Calculated properties

When the 60 Zn atoms in amorphous In-Zn oxide (In:Zn = 1:5) (defect-free, quenched sample 3) is calculated with r²SCAN (remark: not checked against measurements; a learned potential made the glass), the standard deviation over atoms of the initial-state Zn 1s shift is 0.26 eV, the lowest initial-state Zn 1s binding-energy shift (relative to their mean) is -0.58 eV and the highest initial-state Zn 1s binding-energy shift (relative to their mean) is 0.78 eV.